{"compound": "monoclinic potassium tetratitanate", "space_group": "C2/m, No. 12", "method": "r²SCAN+rVV10, with faces that a learned potential relaxed and DFT didn't", "formation energy of a 5 nm nanoparticle from MLIP-relaxed slabs (no DFT relaxation) [eV atom⁻¹]": -3.085}
{"compound": "cubic indium(III) sulfide", "space_group": "Ia-3, No. 206", "method": "r²SCAN+rVV10, with faces that a learned potential relaxed and DFT didn't", "formation energy of a 5 nm nanoparticle from MLIP-relaxed slabs (no DFT relaxation) [eV atom⁻¹]": -0.637}